With HSE, we obtain for sulvanite Cu3NbSe4 (P-43m) a volume of 23.6 Å³ per atom.

Calculations on rhombohedral AuScO2 (R-3m) with r²SCAN yield a density of 8.24 g/cm³, an energy above competing phases of 18 meV/atom and a cohesive energy of 5.71 eV/atom.

With r²SCAN+rVV10, we obtain for monoclinic RbTa(PO4)2 (C2/m) a formation energy of -2.70 eV per atom.

With HSE, we obtain for ScMoO4 (C2/m) a calculated least direct gap of 1.64 eV.

With r²SCAN, we obtain for orthorhombic Li3Al5 (Cmmm) a net magnetic moment of 0.00 μB per atom.

Calculations on 2H-cadmium(II) iodide with optB86b-vdW yield a density of 5.66 g/cm³. In the lab, CdI2 (P-3m1) shows a density of 5.67 g/cm³ (α (C6)).

Calculations on Cs2RbBiF6 (P21/c) with HSE yield a calculated least direct gap of 6.44 eV and a calculated band gap with spin-orbit coupling of 5.44 eV.

Calculations on monoclinic GeBrCl (Pc) with optB88-vdW yield a volume of 28.5 Å³ per atom.

Calculations on orthorhombic KTh2Nb3O12 (Cmc2_1) with r²SCAN yield a net magnetic moment of 0.00 μB per atom.

With r²SCAN+rVV10, we obtain for NbOBr3 (Ama2) a mean electron effective mass of 1.49 electron masses.

Calculations on trigonal Al3B4N (P3m1) with r²SCAN yield a formation energy of -0.32 eV per atom.

With r²SCAN with spin-orbit coupling, we obtain for LaPtGe (P-6m2) a mean spin splitting at the Fermi level in r2SCAN of 139 meV.